We ran derived from Eliashberg theory (on r²SCAN's linear response, with PBEsol's spin-orbit correction) on Nb2Hf2C3 (space group No. 12) and found that its μ₀H_c(0 K) is 0 mT.